First-principles data

Q: What does r2SCAN give for Al2DyLaO6 (R32)?
A: The formation energy is -3.6 eV/atom.

Q: What does r2SCAN give for LuOs3B2 (P6/mmm)?
A: The formation energy is -0.4 eV/atom.

Q: What does r2SCAN give for LiRhSe2 (P-3m1)?
A: The formation energy is -0.9 eV/atom.

Q: What does r2SCAN give for BiLi (P-6m2)?
A: The formation energy is -0.3 eV/atom.